| compound | symmetry | theory | result |
|---|---|---|---|
| Sr2CoNbO6 | #225 | r²SCAN+rVV10 | volumetric mass density 6.06 g cm⁻³; formation energy ΔE_cp relative to the most competing phases -30 meV atom⁻¹; atomisation energy per atom 6.11 eV per atom |
| FeGeVO5 | #15 | r²SCAN+U | volumetric mass density 4.51 g cm⁻³; formation energy ΔE_cp relative to the most competing phases 48 meV atom⁻¹ |